{"formula": "CdHg2ZnS4", "sg": "Amm2", "xc": "PBEsol", "bulk modulus [GPa]": 64}